First-principles data

When a Ga atom (bonded to 4 O; 3.84 Å from the defect) (the lower in coupling of 2 such) at an O vacancy with one H 2.5 Å away (charge -1; as H on metal; the missing O was bonded to 2 Ga and 2 Zn; the metals nearest to the vacant site are Zn at 1.6 Å, Ga at 2.1 Å, Ga at 2.2 Å, Zn at 2.4 Å and Ga at 3.6 Å) in amorphous Ga-Zn-O with Ga:Zn = 2:1 is calculated with r2SCAN meta-GGA (remark: such values missed their lab check; a learned potential made the glass; metals trap two of the electrons; the sign means little, as η is near 1), the NQCC C_Q for Ga-71 is -10.5 MHz and the EFG asymmetry parameter η is 0.99.